crystal	space group	case	method	remark	result
a-InGaZnO (In:Ga:Zn = 3:2:1)	-	In atom (bonded to 5 O; to 6 O without the defect; 2.30 Å from the defect) at an O vacancy (charge 0; the missing O was bonded to 3 In; nearest metals In at 1.7 Å, In at 2.0 Å, In at 2.3 Å, Ga at 3.0 Å and Ga at 3.5 Å)	r²SCAN	not checked against measurements; a learned potential made the glass; with the core hole its sign may differ	initial-state In 1s binding-energy shift (relative to its element's mean in the defect-free film) 0.24 eV; initial-state In 1s binding-energy shift (relative to the same atom without the defect) 0.49 eV
decomposition of surface-bound HCOOH to surface-bound HCOO and H on Ir(111) with 2.9 coadsorbed CH2CHCH2 per nm²	-	surface cell area 1.03 nm²	RPBE//rev-vdW-DF2	not checked against measurements	reaction energy (each species adsorbed separately) -0.29 eV
Cd adatom on a free-standing 1T-PtS2 monolayer containing a single top-layer S vacancy	-	-	RPBE on r2SCAN+rVV10 geometries	the same calculation in r2SCAN+rVV10 missed its lab check	binding energy (at its deepest site, against the free atom, positive if bound) -0.20 eV; energy relative to the free atom (at the transition state for passing through) 2.22 eV; energy relative to an adatom on the pristine sheet (at its deepest site) -0.19 eV; energy relative to an adatom on the pristine sheet (at the transition state for passing through) 1.84 eV
a-InGaZnO4 functionalized with OH at 6.9 groups/nm²	-	surface O atom (bonded to Ga, and to Mo of the adsorbate; 0.6 Å below the adsorbate-free surface's top heavy atom) beside the adsorbed product of the step O-MoF5* + H2O → O-MoF4(OH)* + HF (earlier: MoF6 binds at O-H and loses F as HF), areal coverage of 0.86 per square nanometer	HSE06 ΔSCF on r2SCAN+rVV10 geometries	its lab check passed, but had no case like this; one small patch, and a learned potential made the glass; the surface is metastable, as it has a lower form; the product may have lower forms; less sure, as electrons probably drifted into a level that the hole pulls down	core-level O 1s binding energy (from the vacuum level of the adsorbate-free surface, calibrated to one measured line) 536.67 eV; core-level O 1s binding-energy shift (relative to the substrate's own line) 2.13 eV
ordered ZnSe0.25S0.75	P-43m	C incorporated on the Zn sublattice (CZn), ordered alloy	DD-RSH-CAM	-	distance from the C atom to its nearest neighbour, S (charge +2) 1.87 Å; displacement of the C atom from the lattice site (charge +2) 0.04 Å; distance from the C atom to its nearest neighbour, S (charge +1) 1.76 Å; displacement of the C atom from the lattice site (charge +1) 0.64 Å; distance from the C atom to its nearest neighbour, S (charge -1) 1.57 Å; displacement of the C atom from the lattice site (charge -1) 2.65 Å
individual Mn adatom at the Re(0001) B-step with triangular microfacets	-	-	r2SCAN+rVV10	-	energy at the step's foot relative to the terrace -0.432 eV
tantalum mononitride	P-6m2	vacancy-mediated migration of Bi, substitutional on the Ta site, paired with a Ta vacancy, chemical potentials limited by the elemental phases or spontaneous vacancy formation, competing compounds neglected	r²SCAN	this method missed its lab check; a structure wasn't relaxed in its final electronic state; diffusion in real samples may be far faster	activation energy of diffusion with equilibrium vacancies (Ta-rich) 6.70 eV; activation energy of diffusion with equilibrium vacancies (N-rich) 4.04 eV
bare Si(100), with buckled dimers (p(2×2))	-	N atom (in C12H29N3Ta; bonded to C and Ta, and to Si of the surface) of reacted Ta(NtBu)(NEt2)3 (split into C12H29N3Ta (on Si) and C4H10N (on Si)), coverage 0.42 per nm²	HSE06 ΔSCF on r2SCAN+rVV10 geometries	not checked against measurements; other products may be lower	core-level N 1s binding-energy shift (relative to N bonded to C and Ta in gaseous Ta(NtBu)(NEt2)3) 1.45 eV
amorphous In-Ga-Zn oxide (In:Ga:Zn = 2:1:1)	-	Zn atom (bonded to 4 O; 3.96 Å from the defect) at an O vacancy with one H 2.2 Å away (charge -1; as H on metal; the missing O was bonded to 1 In and 2 Ga; the metals nearest to the vacant site are Ga at 1.0 Å, Ga at 1.8 Å, In at 2.7 Å, In at 3.0 Å and Zn at 3.4 Å)	LAK on r2SCAN geometries	such values missed their lab check; a learned potential made the glass; metals trap two of the electrons, and in HSE06 such forms are almost never as stable as charge +1; the sign means little, as η is near 1	quadrupole coupling C_Q of ⁶⁷Zn -20.0 MHz
2H-aluminum nitride	-	Sb incorporated on the N sublattice (SbN), overall spin moment 3 μB when the defect charge is +3, 2 μB when it is +2	HSE06	the spin is unsure	transition level above valence band (+3/+2) 0.87 eV; transition level below conduction band (+3/+2) 4.73 eV
Sr,W-codoped polar orthorhombic HfO2 (Pca2₁) with 6.25% Sr and 6.25% W on the cation sites	-	zero stress, single Hf28Sr2W2O64 SQS, homogeneous polarization switching via Pbcm, O ions crossing the cation planes	r2SCAN+rVV10	this method missed its lab check; real films switch at far lower fields	intrinsic coercive field from the path's steepest slope (forward) 17.5 MV/cm; intrinsic coercive field from the path's steepest slope (backward) 17.1 MV/cm
polar orthorhombic (Pca21) HfO2 with Sc on 6.25% of the cation sites and compensating vacancies on 1.56% of the O sites	-	uniform switching through the tetragonal structure, (111) film, ε_biax = -3%, one quasirandom Hf30Sc2O63 cell	PBEsol	the same calculation in r2SCAN+rVV10 missed its lab check; real films switch at far lower fields	intrinsic coercive field from the path's steepest slope (forward) 10.6 MV/cm; intrinsic coercive field from the path's steepest slope (backward) 8.4 MV/cm
cation–anion co-doped tetragonal ZrO2 (P42/nmc) with V on 6.25% of cation sites and N on 3.12% of anion sites	-	fully relaxed, single Zr30V2O62N2 SQS	r2SCAN+rVV10	-	effective coordination number of V 4.0; mean bond length of V 1.783 Å; effective coordination number of Zr 6.5; mean bond length of Zr 2.143 Å; effective coordination number of O 3.1; mean bond length of O 2.116 Å
AlSb (space group F-43m) doped with Ge to 1.1×10²¹ cm⁻³ (6.25% substitution of Sb)	-	periodic dopant array, charge state q = 0, cell fixed to the undoped r2SCAN+rVV10 lattice, no SOC	r²SCAN	not checked against measurements	dopant scattering potential for holes (rms matrix element times cell volume, between states 0.72 Å⁻¹ apart and 0.22 eV from the band edge) 49 eV Å³
inward diffusion of C at the Si/Ti-terminated TiSi(210) surface	-	axes b < c < a, 1.0 C atoms/nm², from its most stable site up to 2.15 Å deep to that 2.15 to 4.3 Å deep	BEEF-vdW + harmonic transition-state theory on rescaled rev-vdW-DF2 geometries and vibrations	not checked against measurements; a host atom moved far off its site	log10 of the rate constant in s⁻¹ (200 °C) -6.8; log10 of the rate constant in s⁻¹ (300 °C) -3.4; log10 of the rate constant in s⁻¹ (400 °C) -1.0
4H-SiC(0001) slab with one OH adsorbed on every first-layer Si atom	-	band of the bend of OH bonded to Si (mixed with the Si-O stretch of OH bonded to Si; motion of the slab's own bonds; 7 modes per cell) at the reacting site after the step O-H* + HfCl4 → O-HfCl3* + HCl, cell area 1.0 nm²	r2SCAN+rVV10	an idealized termination; the product may have lower forms	harmonic wavenumber of the band's lowest mode 921 cm-1; harmonic wavenumber of the band's highest mode 1018 cm-1; harmonic wavenumber (as seen by a field normal to the surface) 1010 cm-1; harmonic wavenumber (as seen by a field parallel to the surface) 980 cm-1